bare Ru(0001), isopropoxodimethylaluminium adsorbed on a full inhibitor layer of butanethiol (bound by BuSH → C4H9S* + ½ H2; 5.7 per nm²), 1.57 nm² cell by r2SCAN+rVV10 => shortest distance from the molecule's Al to an inhibitor's H 2.51 Å, Δz of the precursor's Al from the undisturbed layer's top heavy atom, positive above it 2.5 Å, Bader net charge of the adsorbate 0.01 e